amorphous Si30B8O72 (borosilicate glass, 4 B : 15 Si), one triplet O2 molecule by PBE0-D3(BJ) on r²SCAN+rVV10 geometries (remark: not checked against measurements; the glass is a bond-switching model; the search can miss sites where the gas takes an electron or reacts) -> barrier to permeation (highest point of the easiest path through the glass, relative to the free gas, median over 5 cells) 0.72 eV, barrier to diffusion (highest point of the easiest path through the glass, relative to the lowest site, median over 5 cells) 0.94 eV
4H-SiC, missing silicon atom neighboring a substitutional vanadium impurity at the silicon site, 4H polytype, charge -1, spin 1, on the hexagonal site of Si and the quasi-cubic site of Si, about Cs symmetry, nucleus: V with 4 C at 1.77 to 2.01 Å, part of the defect, 3.1 Å from the atom with the most spin by DD-PBE0 on HSE06 geometries (remark: transition-metal guests' couplings missed their lab check; the orbital term is left out, and may be large) -> isotropic ⁵¹V hyperfine coupling a -0.17 MHz, axial ⁵¹V hyperfine coupling b (A∥ = a + 2b) 2.27 MHz
isolated ZnO(10-10) slab of 6 cation planes built from the P6_3mc wurtzite phase, p(2×1), clean surfaces, 1 substitutional Ga at Zn sites with 1 N at O sites per 34 Å² cell, dopants in the second cation layer from the surface by one-shot HSE06 on r²SCAN+rVV10 orbitals and geometries (remark: not checked against measurements) -> solution energy (taking up β-Ga2O3 and NH3 and giving off wurtzite ZnO and H2O) 1.219 eV per Ga
InGaZnO4 (space group P2/m), vacancy–magnesium complex (VZn–MgZn), ordered-cation model, N↑ − N↓ equivalent to 1 μB at q = -1 and 0 μB at q = -2 by HISS + one-dimensional multiphonon theory with HSE06 coupling (remark: one charge is never the lowest (negative U); the carrier changes its orbital on the way; from an extrapolated curve; near or past the s-wave limit, so it only shows fast capture; such values missed their lab check badly, and real capture can be far faster) -> direct multiphonon capture cross-section at 300 K (hole capture at charge -2) 5.1e-13 cm²